DFT results

DFT-PBEsol run on trigonal palladium sulfide (PdS) (space group P-3m1, #164), with +2% equibiaxial strain applied parallel to (0001) finished: lattice constant a = 3.658 Å, lattice constant c = 5.534 Å